Simulation summary

| Formula | Symmetry | Functional | States at the Fermi level [per eV per atom] |
|---|---|---|---|
| Y3Ga2Al | Pnma | r2SCAN meta-GGA | 0.55 |
| HfGa₇ intermetallic | Fm-3m, cubic | r2SCAN meta-GGA | 0.38 |
| BaMg₂Zn₃ intermetallic | Cmcm, orthorhombic | r2SCAN meta-GGA | 0.50 |
| MgIn2Sn5 | Imm2 | r2SCAN meta-GGA | 0.50 |
| YMg3Ni7Rh | R3m | r2SCAN meta-GGA | 0.88 |
| Sc₆Ge₂As₃Te | C2/m, monoclinic | r2SCAN meta-GGA | 0.29 |
| magnesium zirconium titanium carbide Mg₂Zr₃TiC₂ | P3m1, trigonal | r2SCAN meta-GGA | 0.69 |
| titanium niobium nitride Ti₄NbN | C2/c, monoclinic | r2SCAN meta-GGA | 0.74 |
| ScNiRh intermetallic | Imma, orthorhombic | r2SCAN meta-GGA | 0.98 |
| CrNi₄ intermetallic | I4/m, tetragonal | r2SCAN meta-GGA | 1.38 |
| DyPdPb intermetallic | P-62m, hexagonal | r2SCAN meta-GGA | 0.29 |
| AgAsSe₂ | P4mm, tetragonal | r2SCAN meta-GGA | 0.039 |
| In3Ga2Bi4 | C2/m | r²SCAN+rVV10 | 0.43 |
| Zr₁₂CuAl₃ intermetallic | P4/mmm, tetragonal | r2SCAN meta-GGA | 0.92 |
| Zr3NiAl2N | Fd-3m | r2SCAN meta-GGA | 0.27 |
| ScZr₂Au₆ intermetallic | C2/m, monoclinic | r2SCAN meta-GGA | 0.36 |
| iridium niobium silicide Ir₂NbSi | Cmcm, orthorhombic | r2SCAN meta-GGA | 0.40 |
| ZnNb₄GeC₂ | P-6m2, hexagonal | r2SCAN meta-GGA | 0.44 |
| SnCo₂Y₂GeC | Cm, monoclinic | r2SCAN meta-GGA | 0.46 |
| Rh5Pt4 | I4/mmm | r2SCAN meta-GGA | 1.64 |
| titanium gallium arsenide Ti₆Ga₂As | P-62m, hexagonal | r2SCAN meta-GGA | 0.76 |
| Mg₃PtAu₂Ga₃ intermetallic | P-62m, hexagonal | r2SCAN meta-GGA | 0.36 |
| rhenium phosphide Re₃P₄ | C2/m, monoclinic | r2SCAN meta-GGA | 0.36 |
| La₄Ir₂Ag₅ intermetallic | P2/m, monoclinic | r2SCAN meta-GGA | 0.44 |
| Li₄Ca₅Pt₄ intermetallic | I4/m, tetragonal | r2SCAN meta-GGA | 0.40 |
| Zr₃Ni₃Zn intermetallic | Cmcm, orthorhombic | r2SCAN meta-GGA | 0.93 |
| CaAg10Zn2 | Fmmm | r2SCAN meta-GGA | 0.29 |
| Ti5Cu | P-62m | r2SCAN meta-GGA | 1.12 |
| Ba5Ge4 | C2/m | r2SCAN meta-GGA | 0.19 |
| Pt₃Ga₂ intermetallic | P6₃/mmc, hexagonal | r2SCAN meta-GGA | 0.12 |
| La2Rh4InGa3 | P-4m2 | r2SCAN meta-GGA | 0.42 |
| TiTa₃Nb₂ intermetallic | Cmmm, orthorhombic | r2SCAN meta-GGA | 1.33 |